Computed values

According to r²SCAN, monoclinic KNdGeS4 (P21, monoclinic) has a ferroelectric double-well depth of 7.6 meV per atom.
According to r²SCAN, rhombohedral ScO(OH) (R3m, rhombohedral) has a ferroelectric double-well depth of 31.9 meV per atom and a polarization switching barrier of 31.9 meV per atom.
According to r2SCAN+U, rhombohedral LiFeTi2O6 (R3, rhombohedral) has a ferroelectric double-well depth of 42.4 meV per atom and a polarization switching barrier of 85.0 meV per atom.
At the r2SCAN+rVV10, an upper bound level, monoclinic LaAs2 (Cc, monoclinic) shows a ferroelectric double-well depth of 64.5 meV per atom and a polarization switching barrier of 64.5 meV per atom.
According to r2SCAN+rVV10, an upper bound, orthorhombic MnSn2F6 (Fmm2, orthorhombic) has a ferroelectric double-well depth of 34.9 meV per atom and a polarization switching barrier of 34.9 meV per atom.
At the r2SCAN+rVV10, an upper bound level, rhombohedral PbSb2Te4 (R-3m, rhombohedral) shows a ferroelectric double-well depth of 0.0 meV per atom and a polarization switching barrier of 0.0 meV per atom.
According to r2SCAN, an upper bound, KTP-type NaTiO(AsO4) has a ferroelectric double-well depth of 20.4 meV per atom and a polarization switching barrier of 20.4 meV per atom.
At the r2SCAN+D4 level, orthorhombic AlO(OH) (Cmc21, orthorhombic) shows a ferroelectric double-well depth of 35.4 meV per atom and a polarization switching barrier of 35.4 meV per atom.
At the r2SCAN+rVV10 level, WSF4 (I4mm) shows a ferroelectric double-well depth of 152.2 meV per atom and a polarization switching barrier of 152.2 meV per atom.
At the r2SCAN+rVV10 level, monoclinic Ag2MnHfS4 (Pm, monoclinic) shows a ferroelectric double-well depth of -1.8 meV per atom.
At the r2SCAN+rVV10, an upper bound level, hexagonal Rb6HgTe4 (P63mc, hexagonal) shows a ferroelectric double-well depth of 23.7 meV per atom and a polarization switching barrier of 23.7 meV per atom.
At the r²SCAN level, triclinic DyCuW2O8 (P-1, triclinic) shows a ferroelectric double-well depth of 0.0 meV per atom and a polarization switching barrier of 0.0 meV per atom.
According to r2SCAN+U, rhombohedral Li3FeF6 (R3, rhombohedral) has a ferroelectric double-well depth of 8.2 meV per atom and a polarization switching barrier of 24.4 meV per atom.
According to r2SCAN, an upper bound, rhombohedral NaBiTi2O6 (R3, rhombohedral) has a ferroelectric double-well depth of 28.6 meV per atom and a polarization switching barrier of 28.6 meV per atom.
According to optB86b-vdW, tetragonal WSBr4 (I4, tetragonal) has a ferroelectric double-well depth of 93.8 meV per atom and a polarization switching barrier of 93.8 meV per atom.
At the r²SCAN level, monoclinic CsAcGeTe4 (P21, monoclinic) shows a ferroelectric double-well depth of 8.4 meV per atom.